ωB97X predicts that Cu2ZnSiS4 (space group Pc) (+1.5% biaxial strain in the (001) plane) has a theoretical smallest direct gap of 7.757 eV. In the lab, unstrained Cu2ZnSiS4 (wurtz-stannite, Pmn21) shows a smallest direct gap of 3.39 eV (single crystal, E perpendicular to c, extrapolated to 0 K, piezoreflectance).
HSE06 hybrid DFT predicts that rhombohedral Cd₈S₆SeTe (space group R3m) has a theoretical bandgap energy of 0.55 eV.
HSE12s predicts that tetragonal AgBiF₄ (space group I4₁/amd) has a min. optical phonon freq. at Γ (imag. as negative) of -67.57 1/cm.
HSE06 hybrid DFT gives hexagonal ScTe (scandium monotelluride) (space group P6₃/mmc) (+1.6% biaxial strain parallel to (0001)) a density of states within about 0.2 eV of the Fermi energy of 0.434 states/eV per atom, a strain energy of 3.277 meV per atom and a mean biaxial stress (tension positive) of 1.304 GPa.